Computed values

According to PBEsol on rescaled r2SCAN geometries, a free-standing 0.68 nm thick (110) film of Ir (Fm-3m) (5 atomic layers, with 9.5 H atoms/nm² adsorbed in an ordered layer on the top face, 300 K, current along [001]) (remark: not checked against measurements; functionals differ widely on its moments) has a G$_{ball}$/W of 9.43 G₀/nm, a ballistic Landauer conductance per cross-sectional area G/A of 1.08 ×10¹⁵ S/m², a conductance per unit cross section relative to bulk in the ballistic limit of 0.524, a σ/σ$_{bulk}$ (same constant τ) of 0.194 and a ballistic conductance ratio G/G$_{clean}$ (same crystallographic direction) of 0.713.
At the PBEsol on rescaled r2SCAN geometries level, a free-standing 0.94 nm thick (111) film of Al3Sc (Pm-3m) (4 atomic layers, 300 K, current along [10-1]) (remark: not checked against measurements) shows a width-normalized ballistic conductance at ΔE$_{F}$ = -0.2 eV of 4.74 G₀/nm, a width-normalized ballistic conductance at ΔE$_{F}$ = -0.1 eV of 5.48 G₀/nm, a width-normalized ballistic conductance at ΔE$_{F}$ = +0.1 eV of 5.45 G₀/nm and a width-normalized ballistic conductance at ΔE$_{F}$ = +0.2 eV of 4.82 G₀/nm.
At the RPBE on rescaled r2SCAN geometries level, a freestanding 0.4 nm (110) film of cubic Rh (Fm$\bar{3}$m) (3-monolayer film, J ∥ [001], 300 K) (remark: not checked against measurements; functionals differ widely on its moments) shows a width-normalized ballistic conductance at ΔE$_{F}$ = -0.2 eV of 6.84 G₀/nm, a width-normalized ballistic conductance at ΔE$_{F}$ = -0.1 eV of 6.85 G₀/nm, a width-normalized ballistic conductance at ΔE$_{F}$ = +0.1 eV of 8.75 G₀/nm and a width-normalized ballistic conductance at ΔE$_{F}$ = +0.2 eV of 10.3 G₀/nm.
According to PBEsol on rescaled r2SCAN geometries, a freestanding 1.17 nm (010) film of orthorhombic NiSi (Pnma) (7-monolayer film, J ∥ [001], 300 K) (remark: not checked against measurements) has a G$_{ball}$/W of 6.87 G₀/nm, a ballistic Landauer conductance per cross-sectional area G/A of 0.457 ×10¹⁵ S/m², a conductance per unit cross section relative to bulk in the ballistic limit of 0.894 and a σ/σ$_{bulk}$ (same constant τ) of 0.591.
According to RPBE on rescaled r2SCAN geometries, a freestanding 4.12 nm (0001) film of hexagonal WC (P$\bar{6}$m2) (29 atomic layers, W-terminated on both sides, T = 300 K, transport along [11$\bar{2}$0]) (remark: not checked against measurements) has a width-normalized ballistic conductance at ΔE$_{F}$ = -0.2 eV of 21.0 G₀/nm, a width-normalized ballistic conductance at ΔE$_{F}$ = -0.1 eV of 18.6 G₀/nm, a width-normalized ballistic conductance at ΔE$_{F}$ = +0.1 eV of 14.2 G₀/nm and a width-normalized ballistic conductance at ΔE$_{F}$ = +0.2 eV of 12.3 G₀/nm.
At the r2SCAN level, a freestanding 1.81 nm (110) film of tetragonal MoSi$_{2}$ (I4/mmm) (8 atomic layers thick, top surface covered by an ordered oxygen overlayer at 5.6 atoms nm⁻², T = 300 K, current ∥ [1$\bar{1}$$\bar{1}$]) (remark: not checked against measurements) shows a width-normalized ballistic conductance at ΔE$_{F}$ = -0.2 eV of 4.54 G₀/nm, a width-normalized ballistic conductance at ΔE$_{F}$ = -0.1 eV of 4.18 G₀/nm, a width-normalized ballistic conductance at ΔE$_{F}$ = +0.1 eV of 6.23 G₀/nm and a width-normalized ballistic conductance at ΔE$_{F}$ = +0.2 eV of 6.54 G₀/nm.
At the RPBE on rescaled r2SCAN geometries level, a freestanding 1.24 nm (111) film of cubic Cu (Fm$\bar{3}$m) (6 atomic layers thick, top surface covered by an ordered nitrogen overlayer at 9 atoms nm⁻², T = 300 K, current ∥ [10$\bar{1}$]) (remark: not checked against measurements) shows a width-normalized ballistic conductance at ΔE$_{F}$ = -0.2 eV of 11.5 G₀/nm, a width-normalized ballistic conductance at ΔE$_{F}$ = -0.1 eV of 11.8 G₀/nm, a width-normalized ballistic conductance at ΔE$_{F}$ = +0.1 eV of 11.0 G₀/nm and a width-normalized ballistic conductance at ΔE$_{F}$ = +0.2 eV of 10.5 G₀/nm.
At the r2SCAN level, a freestanding 0.7 nm (10$\bar{1}$0) film of hexagonal Ru (P6$_{3}$/mmc) (6 atomic layers thick, both surfaces Ru-terminated and cut 0.78 Å above the subsurface layer, ordered F overlayer of 8.7 atoms nm⁻² on top, T = 300 K, current in the [0001] direction) (remark: not checked against measurements; magnetic here, unlike the bulk, perhaps spuriously; functionals differ widely on its moments) shows a width-normalized ballistic conductance at ΔE$_{F}$ = -0.2 eV of 8.94 G₀/nm, a width-normalized ballistic conductance at ΔE$_{F}$ = -0.1 eV of 8.38 G₀/nm, a width-normalized ballistic conductance at ΔE$_{F}$ = +0.1 eV of 7.64 G₀/nm and a width-normalized ballistic conductance at ΔE$_{F}$ = +0.2 eV of 7.13 G₀/nm.